Calculated properties

Formula	Symmetry	System	Method	Remark	Result
the reaction CH2CH* → C2H2* + H* on Si-terminated TiSi(210) (axes b < c < a)	-	-	harmonic transition-state theory on r²SCAN+rVV10//rev-vdW-DF2	the same calculation in rev-vdW-DF2 missed its lab check on barriers	log10(k_1/s⁻¹), forward step, T = 200 °C 5.4; log10(k_1/s⁻¹), forward step, T = 300 °C 6.7; log10(k_1/s⁻¹), forward step, T = 400 °C 7.6; lg(k_rev/s⁻¹) at 300 °C, site-normalised, unit coverages 6.3
hydroxylated bixbyite Y2O3(111), with 3.1 bridging OH per nm², after adsorbing 0.5 HF per nm²	-	reaction HF(g) → HF(surface, split or whole), 1.94 nm² cell	RPBE//r²SCAN+rVV10	not checked against measurements	cumulative average reaction energy up to this coverage, starting from zero -1.90 eV
(43-74) twin grain boundary in WC-structure TaN	-	-	r²SCAN	not checked against measurements; a lower structure may exist	work of separation 3.83 J/m²
gaseous VOF2	-	name: difluorooxovanadium	B2GP-PLYP-D3(BJ)//ωB97X-D3(BJ)	not checked against measurements	VIE 10.08 eV; adiabatic ionisation energy 9.84 eV; E(neutral) − E(anion) with both at the neutral equilibrium geometry 1.47 eV; adiabatic electron affinity EA_ad 1.95 eV
gas-phase reaction Si2Cl6 → SiCl3 + SiCl3	-	-	PBE0-D3(BJ)	-	BDE at 298 K 307.9 kJ mol⁻¹; entropy change of the reaction at 298 K and 1 bar 194 J/(mol K)
C2H2 adsorbed on Cu(111)	-	-	RPBE//rev-vdW-DF2	the same calculation in rev-vdW-DF2 missed its lab check on binding energies	adsorption Gibbs free energy ΔG_ads(T, p) at T = 200 °C and p = 10 Pa, harmonic approximation 0.47 eV; adsorption Gibbs free energy ΔG_ads(T, p) at T = 300 °C and p = 10 Pa, harmonic approximation 0.72 eV; adsorption Gibbs free energy ΔG_ads(T, p) at T = 400 °C and p = 10 Pa, harmonic approximation 0.97 eV
gaseous Hf(MeCp)Me(OMe)⁻	-	singlet, anion of: methoxo(methyl)(methylcyclopentadienyl)hafnium	ωB97X-D3(BJ)	more diffuse functions might bind the anion more	center-to-ligand d_min(Hf–C) 2.286 Å; max. central atom-ligand distance d(Hf-C) 2.597 Å; Hf–O separation 1.959 Å; C-Hf-MeCp angle 110 degrees; C–Hf–O angle 113 degrees; MeCp-Hf-O angle 137 degrees
gas-phase release of a singly charged chlorine cation from HfCl4(NH3)⁺ to form HfCl3(NH3)	-	-	ωB97M-V//ωB97X-D3(BJ)	not checked against measurements	dissociation energy at 0 K 8.12 eV
AlI* → Al* + I* on Mo(111)	-	-	harmonic transition-state theory on r²SCAN+rVV10//rev-vdW-DF2	the same calculation in rev-vdW-DF2 missed its lab check on barriers; the saddle is mainly another motion than the bond's breaking	log10(k_1/s⁻¹), forward step, T = 200 °C 11.8; log10(k_1/s⁻¹), forward step, T = 300 °C 11.9; log10(k_1/s⁻¹), forward step, T = 400 °C 12.0; lg(k_rev/s⁻¹) at 300 °C, site-normalised, unit coverages 4.7; log10 of the reactive sticking coefficient at 300 °C 0.0
bare TiN(100)	-	reaction RuCp2 → C10H9Ru* + H* (by C-H scission, on the surface's metal atoms; RuCp2 = bis(cyclopentadienyl)ruthenium) at a full inhibitor layer of pyridine (bound by pyridine → C5H4N* + ½ H2; 4.5 per nm²), 1.78 nm² cell	optB88-vdW//r²SCAN+rVV10	not checked against measurements; from a constrained structure, not a true saddle; other bonds change too	transition-state energy referenced to the reactants at infinite separation 4.00 eV; activation energy from the adsorbed state 4.74 eV; shift of the transition-state energy by the inhibitor, inhibited less uninhibited surface, each at its best site 3.33 eV
Ru(10-10) with one Ru atom 3.0 Å below the surface replaced by O	-	structural relaxation displaces oxygen from the site	BEEF-vdW on rescaled rev-vdW-DF2 geometries	the same calculation in rev-vdW-DF2 missed its lab check on pure metals	incorporation energy of O in place of Ru (vs. gaseous H2O less H2 for O, crystalline Ru for the removed atom) 3.76 eV; E_segr from a like site at 4.6 Å depth to this site (negative if exothermic) -0.04 eV
Al	Fm-3m	in shear on (111) along [-1-12], other stresses relaxed	r²SCAN	past the first instability in r2SCAN	shear force per unit deformed area at 17.5% shear strain 6.54 GPa; shear force per unit deformed area at 21% shear strain 6.95 GPa; shear force per unit deformed area at 22.6% shear strain 6.98 GPa; shear force per unit deformed area at 24.5% shear strain 6.93 GPa; shear force per unit deformed area at 28% shear strain 6.63 GPa
polar orthorhombic (Pca21) ZrO2 with Y on 6.25% of the cation sites, Si on 3.12% of the cation sites and compensating vacancies on 1.56% of the O sites	-	stress-free, one quasi-random Zr29Y2SiO63 cell, single domain, axis 1 the long one and 3 along the polarization as counted from fluorite	HSE06	not checked against measurements	elastic stiffness C44 73 GPa; elastic stiffness C55 61 GPa; elastic stiffness C66 99 GPa
In-Ga-Zn oxide (amorphous, 1:3:2 metal atomic ratio)	-	Ga atom (bonded to 5 O; 3.39 Å from the defect) (the lower in coupling of 2 such) at interstitial H (charge +1; as a hydroxyl; nearest metals Ga at 2.5 Å, Zn at 2.7 Å, In at 2.8 Å, Ga at 3.4 Å and Ga at 3.4 Å)	LAK on r²SCAN geometries	such values missed their lab check; a learned potential made the glass	⁷¹Ga quadrupole coupling C_Q (eQV_zz/h) -18.7 MHz
metal-insulator-metal stack (amorphous HfO2, TiN(001) electrodes, O excess of 5.2 atoms/nm²)	-	Ti atom (bonded to 5 N at 2.00 to 2.15 Å and 1 C at 2.15 Å; bonded to the added C; in the electrode's outer plane) at C on O's site (in the electrode's outer plane) in a stack	r²SCAN ΔSCF	atoms' shifts narrowly missed their lab check; one small model of the interface; the stack has a lower, rebuilt form; includes a wider rearrangement of the stack; atoms move off their sites	Ti 2p3/2 core-level binding energy referenced to E_F and calibrated against one experimental peak 455.49 eV; Ti 2p core-level shift (CLS) referenced to the mean binding energy within the electrode in the absence of the defect 0.43 eV
baddeleyite-type HfO2	-	H in an interstitial position paired with the O self-interstitial, charge -1, C1 symmetry, local vibrational mode: the 2nd highest of 3, a bend or wag of H across its bond to O	PBEsol at r²SCAN's lattice	-	harmonic frequency ω 989 cm^-1
oxygen vacancy in Ru(0001)/a-Al2O3/Ru(0001) stack	-	N = 10.5×10¹³ cm⁻², a-Al2O3 site coordinated to 3 Al, 7.1 Å from the electrode's outermost plane at interface 1	r²SCAN	one site in one model	number of electrons transferred from the defect to the electrode (Bader) 1.16; shortest distance across the vacancy, Al-Al 3.32 Å
Zr	P6_3/mmc	Ti replacing Zr at the I_2 fault, (0001) plane,	r²SCAN	this method missed its lab check	Δγ per 1% of sites (dilute random solution estimate) -1.8 mJ/m²
initially bare anatase TiO2(101), after replacing 5.2 O per nm² by S	-	1.16 nm² cell	r²SCAN+rVV10	from a provisional projection	initial-state average ICOHP of the back bonds to O left unbroken, for surface Ti that gains 1 added S neighbours -4.08 eV; ⟨ICOHP⟩ of intact Ti–O backbonds, after modification, surface Ti with 1 added S -4.24 eV
a free-standing (101) film of 5 cation layers cut from tetragonal (P42/nmc) ZrO2	-	indexed on a 3.6 × 3.6 × 5.2 Å cell, 2×1 cell, bare	one-shot HSE06 on r²SCAN+rVV10 orbitals and geometries	not checked against measurements	surface energy per unit area (mean of both faces) 1.16 J/m²; excess energy over the monoclinic bulk crystal (space group P21/c) 425.6 meV per cation; energy of the parent bulk crystal relative to the bulk monoclinic (P21/c) phase 96.6 meV per cation
gaseous AsO2Br⁻	-	doublet, anion of: bromodioxoarsenic	ωB97X-D3(BJ)	-	ZPE correction 0.169 eV
In-Ga-Zn oxide (amorphous, 5:1:3 metal atomic ratio)	-	O atom (bonded to 4 In; to 3 In without the defect; 3.86 Å from the defect) at an O vacancy holding two H (charge +2; as one H on metal and a hydroxyl; the missing O was bonded to 2 In and 1 Zn; nearest metals In at 2.0 Å, In at 2.1 Å, Zn at 2.3 Å, In at 3.2 Å and Zn at 3.3 Å)	r²SCAN	not checked against measurements; a learned potential made the glass; without the cell's charged background, about 0.2 eV higher per unit of positive charge; with the core hole its sign may differ	O 1s XPS binding energy shift (initial-state approximation) referenced to the mean of all O sites in the defect-free film 0.12 eV; initial-state O 1s core-level binding energy shift relative to the same atom in the defect-free structure 0.11 eV
acetic acid adsorbed on a free monolayer of MoS2	-	coverage 0.72 per nm², intact	rev-vdW-DF2//r²SCAN+rVV10	not checked against measurements	adsorption energy E_ads (negative = exothermic) -0.29 eV
NaCl	Fm-3m	(111) cleavage, cleaved between atomic layers 1.62 Å apart, one surface Na-terminated and the other Cl-terminated	r²SCAN	-	maximum atomic moment m_max at a rigid cleavage opening of 3.6 Å 0.11 μ_B